Computed values

Formula  Case  Theory  Remark  Binding energy Eb of the carbon 1s level with respect to the Fermi energy after calibration to one experimental line [eV]
clean (0001) surface of ruthenium  C atom (bonded to 3 H and N; one of 4 alike) of intact adsorbed SiMe2(NMe2)2, coverage 0.99 per nm²  PBEsol ΔSCF on r²SCAN+rVV10 geometries  its lab check passed, but had no case like this  285.61